First-principles data

Compound	Symmetry	Theory	Result
MgCuP	F-43m	r2SCAN+rVV10	volume per atom 16.0 A^3/atom
Mg₉Sb₂AsN₃	P4/mmm, tetragonal	HSE06 with spin-orbit coupling where it matters, averaged at 300 K, over all directions	HSE06 mean hole effective mass m_h* 0.37 m0